Ca2Pd4InSi3 (P-4m2, no. 115); r2SCAN; Si 3p orbital occupancy per atom: 3.1; EF-referenced center of mass of the occupied Si 3p partial DOS: -3.27 eV
Sm7Rh3 (P63mc, no. 186); r2SCAN; electronic density of states at the Fermi level N(EF): 0.90 per eV per atom
Ba2RuO5(OH) (Cm, no. 8), 99Ru Mössbauer parameters; r2SCAN; δIS (Ru, rel. to Ru metal): 0.62 mm/s; Mössbauer quadrupole coupling of ruthenium: -0.87 mm/s; principal EFG component Vzz at the Ru site: -11.2 ×10²¹ V/m²; Ru-site field-gradient asymmetry parameter: 0.76
Fe6NiPt5 (Immm, no. 71); r2SCAN; calculated SOC-corrected band gap: 0.00 eV
Cs2CuH5 (I4mm, no. 107); r2SCAN; formation energy per atom: -0.1 eV per atom
Sr2Ca(BO3)2 (R-3m); HSE06; calculated direct band gap: 5.22 eV; calculated SOC-corrected band gap: 5.22 eV
Ti2Ni2GeSb (I-42d, no. 122); r2SCAN; mean interband ε″ (800–2500 nm): 2.8
K3Na2OsO6 (C2/m, no. 12); r2SCAN; energy above the convex hull: 8 meV atom⁻¹; cohesive energy: 4.06 eV per atom; density: 4.36 g cm⁻³; formation energy per atom including spin-orbit coupling: -1.570 eV per atom
Nb4InC2Bi (P-6m2, no. 187); r2SCAN; calculated band gap: 0.0 eV
Sn4(C2O4)(PO4)2 (P21/c, no. 14); r2SCAN; elastic modulus c11: 51.9 GPa; elastic modulus c12: 5.8 GPa; elastic modulus c13: 12.5 GPa; elastic modulus c22: 35.8 GPa; elastic modulus c23: 5.5 GPa; elastic modulus c33: 44.0 GPa
SrBiSe3 (P212121, no. 19); r²SCAN+rVV10; Bi 6s orbital occupancy per atom: 1.9; bismuth 6s band centre (filled states only, valence band top at zero): -10.47 eV; Bi 6p orbital occupancy per atom: 2.3; Se 4p orbital occupancy per atom: 4.8; selenium 4p band centre (filled states only, valence band top at zero): -2.15 eV
Co4Ga (I4/m, no. 87); r2SCAN; magnetization: 1.37 T; spin polarization ratio at the Fermi level: -56 %
Fe3Pt4Ag (P4/mmm, no. 123); r2SCAN; bulk modulus: 199 GPa
Ba2MgIn3Ge4 (P-4m2, no. 115); r2SCAN; formation energy per atom: -0.4 eV per atom
SmCd2 (P6/mmm, no. 191); r2SCAN; hydrostatic bulk modulus: 52.6 GPa
C13H14FNO7S (P21, no. 4); r²SCAN with spin–orbit coupling; r2SCAN band gap with spin-orbit coupling: 3.56 eV
Zr4GaP (P4/mcc); r2SCAN; bulk modulus: 126 GPa
CaAgGe2O6 (C2/c, no. 15); r2SCAN; shear elastic modulus: 32.0 GPa; modulus of elasticity: 82.9 GPa; negative ratio of transverse to axial strain: 0.30; density: 4.72 g cm⁻³; hydrostatic bulk modulus: 58.3 GPa; universal elastic anisotropy index: 1.9
Pd5Ga2Sn (I4/mcm); r2SCAN; ε″ (interband, 0.5 eV): 54; ε″ (interband, 0.75 eV): 38; ε″ (interband, 1 eV): 30; ε″ (interband, 1.25 eV): 17; ε″ (interband, 1.5 eV): 14; ε″ (interband, 2 eV): 23
TaSbO4 (Pnna, no. 52); r2SCAN; elastic modulus c11: 235 GPa; elastic modulus c12: 36.9 GPa; elastic modulus c13: 68.9 GPa; elastic modulus c22: 221 GPa; elastic modulus c23: 50.1 GPa; elastic modulus c33: 153 GPa
C2H6N2S (P-1); r²SCAN+rVV10 shifted to the HSE06 gap; direct absorption onset at α = 1 μm⁻¹: 5.09 eV; calculated absorption onset energy minus bandgap: 0.13 eV; direct absorption onset at α = 10 μm⁻¹: 5.26 eV; direct contribution to the absorption coefficient at 589 nm: 0.00 per μm; η_max of an ideal 0.5 μm thick solar cell (direct transitions only): 0.0 %
La3IrSn3 (C2/m, no. 12); r2SCAN; mean atoms-in-molecules (AIM) basin volume for La: 25.2 Å³; mean atoms-in-molecules (AIM) basin volume for Ir: 28.5 Å³; mean atoms-in-molecules (AIM) basin volume for Sn: 32.3 Å³
ordered Rb1.5Na0.5IrO4 (C2/m, no. 12); r2SCAN; principal EFG component Vzz at the Na site: -0.53 ×10²¹ V/m²; Na-site field-gradient asymmetry parameter: 0.27; magnitude of e²qQ/h at the Na site: 1.34 MHz; frequency of the uppermost Na NQR line: 0.676 MHz
Pd8Bi2As (C2/m, no. 12); r2SCAN; free-carrier plasma energy without interband screening: 4.07 eV; unscreened plasma energy (minimum over polarisation directions): 3.14 eV; localized surface plasmon resonance quality factor −ε1/ε2 at 633 nm: 0.23; solar-weighted absorptance of an optically thick sample: 39 %; visible light transmittance of a 10 nm film: 25 %; width of the hyperbolic region: 0.00 eV